First-principles data

* Ba3Fe2RhO9 (P-3m1): r2SCAN+U shifted to the HSE06 gap computed absorption edge offset above Eg 0.21 eV, threshold energy for direct absorption of 10 per micrometer 1.43 eV, direct absorption coefficient at 589 nm 28 per μm, photovoltaic efficiency limit of a 0.5 μm film from direct optical transitions 26.7 %
* Hf2ZrSnN (Cmcm): r2SCAN density of states at the Fermi energy including spin-orbit interaction 0.45 per eV per atom
* NiCuZn₂ (Fm3̄m, No. 225): r2SCAN absorptive part of the interband relative permittivity at 3 eV 8.5, absorptive part of the interband relative permittivity at 5 eV 6.0
* CsAmI₃ (Cmcm, No. 63): r2SCAN+rVV10 V/N 45 Å3/atom